DFT results

At the r2SCAN meta-GGA level, Al₃NiPtRu (P4mm) shows an a-axis length of 3.031 angstrom and a c-axis length of 8.575 angstrom.